First-principles data

According to LAK on r2SCAN geometries, an O atom (neighbours Ga at 1.91 Å (which has 4 O), Ga at 1.92 Å (4 O), In at 2.12 Å (5 O); 1.93 Å from the defect) at an O vacancy (charge +1; the missing O was bonded to 1 In and 2 Ga; nearest metals Ga at 1.6 Å, Ga at 1.7 Å, In at 2.6 Å, Ga at 3.3 Å and In at 3.7 Å) in amorphous ternary oxide containing indium and gallium in a mole ratio of 1 to 5 (remark: a learned potential made the glass; this form is never the stable one in HSE06) has a s contribution to the local spin moment in the PAW sphere of 0.009 electrons and a spin-up minus spin-down p occupancy of the atom's PAW sphere of 0.049 electrons.
According to optB88-vdW//rev-vdW-DF2, CoCp(CO)2 adsorbed on Co/Si-terminated CoSi(100) precovered with 20.5 Co per nm² (surface cell area 1.56 nm²) (remark: the same calculation in rev-vdW-DF2 missed its lab check on clean surfaces; a pose with a barely broken bond is lower; an adsorbed state may be short-lived; it may split as it lands) has an adsorption energy E_ads (negative = bound) of -3.09 eV.
At the HSE06 level, N on O's site in amorphous In-Ga-Zn oxide (In:Ga:Zn = 2:1:2) (at an O site originally bonded to Ga at 1.90 Å, In at 2.04 Å, In at 2.11 Å, Fermi level at the conduction band minimum, against ½N2 and ½O2) (remark: a learned potential made the glass; not checked against measurements, and a related check on crystals missed; one site in one model) shows a defect formation energy, q = +1 of 5.43 eV and a defect formation energy, q = -1 of 3.54 eV.
According to r2SCAN, 4H-carborundum [P63mc, hexagonal] (4H structure, k site of the C sublattice) has an on-site IFC of C (softest axis) of 25.3 eV/Å², an intermediate principal value of the onsite force-constant tensor Φ_ii of the carbon atom of 25.3 eV/Å² and a maximum principal value of the onsite force-constant tensor Φ_ii of the carbon atom of 25.5 eV/Å².
According to r2SCAN+rVV10, a short-circuited Au(111)/Hf0.5Zr0.5O2(001)/Au(111) capacitor with a polar Pca2_1 film (film thickness 8 cation planes, ordered cation arrangement, misfit strain taken up by fcc Au, sharp interfaces, no domain walls, P measured from cubic fluorite and directed away from the interface at plane 1) (remark: not checked against measurements; an electrode reconstructed) has a PDOS of cation plane 1 at the Fermi level of 0.0093 per eV per cation, a PDOS of cation plane 2 at the Fermi level of 0.00081 per eV per cation, a PDOS of cation plane 3 at the Fermi level of 5.8e-05 per eV per cation, a PDOS of cation plane 4 at the Fermi level of 9e-06 per eV per cation, a PDOS of cation plane 5 at the Fermi level of 3.4e-05 per eV per cation and a PDOS of cation plane 6 at the Fermi level of 0.00031 per eV per cation.
According to DD-r2SCAN, Re on the Hf site (Re_{Hf}) in m-hafnium(IV) oxide (spin state with total moment 0 μB for defect charge +3 and 1 μB for defect charge +2) (remark: such values missed their lab check) has a Franck–Condon energy E_FC in final charge state +3, from the ground-state geometry of initial charge state +2 of 0.89 eV, an electron–phonon coupling strength (Huang–Rhys factor) in charge state +3, from the geometry of charge state +2 of 20, an effective phonon frequency ħΩ for charge state +3 in the +3/+2 configuration coordinate diagram of 37 meV, a Franck–Condon energy E_FC in final charge state +2, from the ground-state geometry of initial charge state +3 of 0.97 eV, an electron–phonon coupling strength (Huang–Rhys factor) in charge state +2, from the geometry of charge state +3 of 22 and an effective phonon frequency ħΩ for charge state +2 in the +3/+2 configuration coordinate diagram of 37 meV.
According to rev-vdW-DF2, Al(CH3CH(CH2)CH3)3 adsorbed on Al-terminated θ-CuAl2(001) precovered with 21.9 Cu per nm² (surface cell area 1.83 nm²) (remark: this method missed its lab check on clean surfaces; the layer has a lower arrangement that the search missed; the layer is metastable) has an adsorption energy E_ads (negative = bound) of -2.22 eV.
At the r2SCAN level, a Ga atom (bonded to 5 O; 3.45 Å from the defect) at an O vacancy holding one H (charge -1; as H on metal; the missing O was bonded to 1 In, 2 Ga and 1 Zn; nearest metals Zn at 1.8 Å, Ga at 2.2 Å, Ga at 2.4 Å, In at 2.5 Å and Ga at 2.9 Å) in a-InGaZnO4 (remark: not checked against measurements; a learned potential made the glass; it may ionize in a larger cell; metals trap two of the electrons, and in HSE06 such forms are almost never as stable as charge +1; includes a lasting rearrangement of the glass; without the cell's charged background, about 0.2 eV higher per unit of positive charge; with the core hole its sign may differ) shows an initial-state Ga 1s core-level binding energy shift relative to the Ga average in the defect-free film of 0.28 eV and a defect-induced initial-state shift in the Ga 1s binding energy of the same atom of 0.22 eV.
According to BEEF-vdW on rescaled rev-vdW-DF2 geometries, Mo(100) with one top-layer Mo atom replaced by Mg (remark: the same calculation in rev-vdW-DF2 missed its lab check on pure metals; reference state: run without spin, though it may be magnetic) has a segregation energy E_seg with respect to the same type of site at a depth of 4.6 Å (negative if this site is favoured) of -2.49 eV.
At the PBE0-D3(BJ)//ωB97X-D3(BJ) level, gaseous IrO2⁺ (singlet, cation of: iridium dioxide) shows a S–T gap E_triplet − E_singlet (without ZPVE) of 0.24 eV.
According to r2SCAN, interstitial H in non-crystalline In-Zn oxide of metal ratio In:Zn = 2:1 (N = 168 atoms, sample 2, E_F − E_CBM = 0, with respect to ½H2) (remark: a learned potential made the glass; not checked against measurements) has a min. E_f over sites (charge state +1) of -1.73 eV and a formation energy of the charge -1 defect at its most stable site, with only hydrides counted in the -1 state of 1.08 eV.
According to HSE06, a substitutional chlorine impurity (Cl_O) in amorphous In-Ga-Zn-O of composition In:Ga:Zn = 5:1:6 (threefold O site in the pristine host, with Ga at 1.84 Å and In at 2.06 and 2.16 Å) (remark: a learned potential made the glass; not checked against measurements; one site in one model) has an incorporation energy of ½Cl2 into the O vacancy (initial charge 0, final charge +1, Fermi energy at the CBM, negative if exothermic) of -0.74 eV and an incorporation energy of ½Cl2 into the O vacancy (initial charge +2, final charge +1, Fermi energy at the CBM, negative if exothermic) of -1.46 eV.
At the PBEsol + Kubo-Greenwood level, Al randomly substituted for Ni in trigonal Ni2Al3 intermetallic [P-3m1, trigonal] (mean over directions with stationary atoms, defect-to-lattice-site ratio 12.0:100, or 30% of the nickel positions) (remark: not checked against measurements; many defects may have changed form on relaxing) shows a residual resistivity ρ_0 of 72.0 μΩ cm and a ρ_res/c (c = defect concentration) of 6.0 μΩ cm per % of sites.
At the harmonic transition-state theory on rev-vdW-DF2 level, CH3CH2CH2CH(a) → CH3CH2CH2C(a) + H(a) on the Ir(111) facet (remark: this method missed its lab check on barriers; the saddle is mainly another motion than the bond's breaking) shows a log10 k_f(200 °C) in s⁻¹ of 11.3, a log10 k_f(300 °C) in s⁻¹ of 11.5, a log10 k_f(400 °C) in s⁻¹ of 11.6 and a log10(k_rev/s⁻¹) at 300 °C, per site at unit coverages of 2.9.
At the HSE06 (partly with r2SCAN force constants) + T-matrix and Boltzmann transport level, B on the As site (B_{As}) in zinc-blende indium monoarsenide (defects of charge -2 at 1 × 10²⁰ cm⁻³, no scattering by free electrons or holes) (remark: the same calculation in r2SCAN missed its lab check on dopants that give free carriers; the defect's scattering is probably a little low) shows a mean defect scattering rate of 0.5 THz phonons of 0.033 ns⁻¹, a mean defect scattering rate of 1 THz phonons of 0.77 ns⁻¹, a mean defect scattering rate of 1.5 THz phonons of 14 ns⁻¹ and a mean defect scattering rate of 2 THz phonons of 63 ns⁻¹.
At the ωB97M-V/SMD//B3LYP-D4 level, the Si-O bond-breaking step in wet etching of low-k OSG (modeled by the Si(CH3)2(OH)-OSiH3 cluster) by HF plus H3O⁺ in water (1 M pre-complexed etchant, +3 explicit H2O, direct reaction, no adduct formed) (remark: this method missed its lab check) shows a G_rel of the reactant complex (RC) at 25 °C, with the infinitely separated reactants set to zero of 23.5 kJ/mol, a free-energy barrier from the separated reactants at 25 °C for forming Si–F and breaking Si–O with 3 H transfers of 80.2 kJ/mol and a free energy of the product complex with respect to the isolated reactants at 25 °C of 10.0 kJ/mol.
At the B3LYP-D4/C-PCM level, the second transition state in the aqueous cleavage of the Si-O bond of Si(OSiH3)2(NH2)-OSiH3 (a cluster model of silicon oxynitride) by acid hydrolysis with H3O⁺ (3 further explicit waters, etchant at 1 mol/L, associative path; at this point: H transfer) shows a Si–O(leaving group) distance of 1.645 Å and an imaginary frequency magnitude of 534 cm^-1.
According to HSE06 ΔSCF, a Si atom (bonded to 3 Si at 2.38 to 2.40 Å; 3.7 Å from the defect's centre; 3.2 Å into the Si from the interface) at a Si vacancy (charge -2; 0.6 Å into the Si from the interface) in a stack of Si4O5N2-covered Si(001) (remark: atoms' shifts narrowly missed their lab check; one small model of the interface; atoms move off their sites; the frozen core made Si's shifts 12% too large in test molecules; not converged with the cell's size) has a Si 2p core-level shift relative to the mean binding energy inside defect-free Si of -1.15 eV.
At the r2SCAN+rVV10 level, tricarbonyl(trimethylenemethane)ruthenium adsorbed on a full inhibitor layer of butylphosphonic acid (bound by BuPO3H2 → PC4H10O3* + ½ H2; 5.4 per nm²), less one molecule per cell, on bare W(110) (1.48 nm² cell) (remark: not checked against measurements; the reference layer relaxed to a lower form) shows an adsorption energy for molecular (undissociated) adsorption, negative if favourable of -0.48 eV.
According to r2SCAN on r2SCAN+rVV10 geometries, Be_Al substitutional defect at the 180° DW on (10-10) in wz-AlN (zigzag inversion domain wall IDB*, defect charge -1, one defect in every 185 Å² of wall plane, wall held planar throughout its motion) (remark: not checked against measurements) has a barrier to domain-wall motion in the defect-free reference, same wall area of 6.017 eV.
According to r2SCAN+rVV10, bare anatase TiO2(101) (remark: a thin slab's edges, which may be those of its other face) has an absolute VBM position (vacuum level = 0) of -7.73 eV and a vacuum-aligned conduction band minimum of -4.96 eV.
At the RPBE ΔSCF on r2SCAN+rVV10 geometries level, a C atom (bonded to 3 H and N; one of 3 alike) of intact adsorbed AlH3(NMe3) on bare NiSi(010), in the setting Pnma, whose b is the shortest axis (coverage 0.89 per nm²) (remark: its lab check passed, but had no case like this; the thin slab distorts; the surface is metastable, as it has a lower form; at best metastable, as a reacted form is lower; the hole is probably overscreened in this small cell) shows a C 1s core-level binding energy (CLBE, Fermi-level reference, aligned to one measured peak) of 287.44 eV.
According to scalar-relativistic r2SCAN, an isolated pair of neutral Sn and Xe atoms (lowest electronic state found) has an E(next) − E(lowest) for the electron configurations found at R = 1 Å of 0.96 eV, an E(next) − E(lowest) for the electron configurations found at R = 3 Å of 0.98 eV and an E(next) − E(lowest) for the electron configurations found at R = 3.25 Å of 0.62 eV.
At the r2SCAN-D4//ωB97X-D3(BJ) level, the gas-phase electron-impact dissociative ionization TiCl2Br + e⁻ → Cl⁺ + TiClBr + 2e⁻ (remark: not checked against measurements) shows a thermochemical threshold at 0 K of 17.70 eV.
At the HISS level, an O vacancy near the interface of HfO2/SiO2 on Si0.5Ge0.5(001) strained to Si (0.1 Å into the amorphous SiO2 from interface 1, the upper (001) face of Si0.5Ge0.5 against SiO2, at a site bonded to 2 Si) (remark: one site in one model; shallow levels aren't counted) shows a charge state with the lowest formation energy at every Fermi level in the Si0.5Ge0.5 gap of 0.00 e.
According to r2SCAN, interstitial H in non-crystalline Ga-Zn oxide of metal ratio Ga:Zn = 2:1 (O-Ga1Zn2 sites, averaged) (remark: a learned potential made the glass; not checked against measurements) has a ΔE vs the average O site for the +1 charge state of -0.38 eV.
At the B2GP-PLYP-D3(BJ)//ωB97X-D3(BJ) level, the gas-phase dissociative electron attachment e⁻ + TiCl(OMe) → TiCl⁻ + OCH3 (remark: not checked against measurements) shows a thermochemical threshold at 0 K of 3.82 eV.
At the scalar-relativistic CCSD(T) level, a two-atom system of uncharged Se and Pt in free space (lowest state found, E(AB) − E(A) − E(B)) (remark: not checked against measurements) shows an interaction energy ΔE_int at 0.5 Å of 3141.3 eV, an interaction energy ΔE_int at 0.6 Å of 1644.4 eV, an interaction energy ΔE_int at 0.7 Å of 927.4 eV, an interaction energy ΔE_int at 0.8 Å of 554.9 eV, an interaction energy ΔE_int at 0.9 Å of 342.6 eV and an interaction energy ΔE_int at 1 Å of 213.2 eV.
At the r2SCAN with HSE06 band edges level, an Ar interstitial defect (Ar_{i}) in monoclinic InAl7N8 (indium aluminum nitride) [Cm, monoclinic] (ordered phase of the alloy) (remark: the carriers may be the host's own; a lower state may be missing) shows a highest stable defect charge state of 2 e and a lowest value of q among the stable charge states of 0.00 e.
At the PBEsol level, a Cu interstitial defect (Cu_{i}) in rutile germanium(IV) oxide (in the lowest-energy configuration along its migration path) (remark: the supercell may bias an open shell's anisotropy; not checked against measurements) shows a lowest diagonal component of the elastic dipole tensor in its principal axes, for charge state +2 and a Fermi level at the valence band edge (positive if it swells the crystal) of 10.7 eV, an intermediate principal value of the elastic dipole tensor (positive = expansive) for charge state +2, Fermi level at the VBM of 19.2 eV and a largest principal value of the elastic dipole tensor in charge state +2 with the Fermi level at the VBM (positive for lattice expansion) of 26.9 eV.
At the harmonic transition-state theory on rev-vdW-DF2 level, the reaction TiBr* + H* → Ti* + HBr* on Si-terminated C54-TiSi2(111) (remark: this method missed its lab check on barriers) shows a 200 °C forward rate constant per site at unit coverages, log10(k/s⁻¹) of -10.0, a 300 °C forward rate constant per site at unit coverages, log10(k/s⁻¹) of -5.9, a 400 °C forward rate constant per site at unit coverages, log10(k/s⁻¹) of -3.1 and a log10(k_rev/s⁻¹) at 300 °C, per site at unit coverages of 12.5.
At the rev-vdW-DF2//r2SCAN+rVV10 level, the reaction MoO2Br2 → MoOBr2* + O* on Ru (0001), bare (1.01 nm² supercell) (remark: not checked against measurements; a structure isn't fully relaxed; other bonds change too) shows a reaction energy before product desorption, relative to the separated reactants, with the surface annealed of -3.39 eV.